Simulation summary

r2SCAN+rVV10 gives C$_{12}$H$_{16}$N$_{2}$O$_{5}$S (No. 2) a hole mass along the a-axis of 4.2 m_0.